Computed values

| formula | system | method | remark | E‡ for migration at right angles to [010], relative to the unreconstructed defect configuration [eV] |
|---|---|---|---|---|
| Si adatom on Ni/Si-terminated δ-Ni2Si(001) | ideal cut, lowest-energy termination | RPBE | the same calculation in r2SCAN missed its lab check on pure metals' adatoms; its lowest form is Ni vacancy plus Si adatom plus Ni adatom; this ideal face wouldn't be stable in equilibrium | 0.65 |